Calculated properties

- Ca₅Ag₁₂CdTe₁₂ in P3̄1m: r2SCAN with spin-orbit coupling spin splitting at the valence edge in r2SCAN 0.000 meV, linear coefficient of the valence edge's spin splitting in r2SCAN 0.00 eV Å, share of Rashba's pattern in the valence edge's spins in r2SCAN 0.00 %, spin splitting at the conduction edge in r2SCAN 0.000 meV, linear coefficient of the conduction edge's spin splitting in r2SCAN 0.00 eV Å